r2SCAN+rVV10 predicts that neutral V_Se in ordered HgSe0.5S0.5 [No. 115] has a vacancy-induced change in total magnetic moment of 0.00 μ_B. r2SCAN+rVV10 gives Li1 Mg1 Na1 Se4 Sn2 (10-14) [No. 160] a surface formation energy of 0.5 J/m². r2SCAN+rVV10 gives ordered In0.5Ga0.5As [No. 33] a formation energy from the elements of -0.4 eV per atom. r2SCAN+rVV10 predicts that ordered PdTe1.5S0.5 [No. 8] has a calculated energy gap of 0.0 eV.